With harmonic transition-state theory on rev-vdW-DF2, we obtain for H–I bond scission in adsorbed HI to give adatoms on oxygen-precovered Mo(110) (10.7 O atoms/nm²) (surface cell area 1.12 nm²) (remark: this method missed its lab check on clean surfaces' barriers; the layer has a lower arrangement that the search missed; any barrier to entering the layer is left out; the saddle is mainly another motion than the bond's breaking) a log10 of the reaction probability per collision from the gas (300 °C, if the layer doesn't block it) of 0.0.
Calculations on the dissociation of adsorbed HCOOH into adsorbed HCOO and H on Ru(0001) with 1.3 preadsorbed ethylbenzene molecules per nm² (1.59 nm² cell, PhEt: ethylbenzene) with harmonic transition-state theory on r²SCAN+rVV10//rev-vdW-DF2 (remark: the same calculation in rev-vdW-DF2 missed its lab check on clean surfaces' barriers; any barrier to entering the layer is left out) yield a log10 of the reaction probability per collision from the gas (300 °C, if the layer doesn't block it) of 0.0.